Formula & Symmetry & System & Method & Remark & ΔE_seg (site adjacent to the fault plane, nearest position, negative = segregation favored) [eV] \\
\hline
cubic Ir & Fm3̄m, no. 225 & Co_Ir at the (111) intrinsic stacking fault & DFT (r2SCAN) & not checked against measurements & -0.182 \\
cubic Ta & Im3̄m, no. 229 & Bi substituting for Ta at the (112) coherent twin boundary, with an in-plane translation away from the ideal structure & PBEsol on r2SCAN geometries & not checked against measurements; the reference site may not be converged & -0.087 \\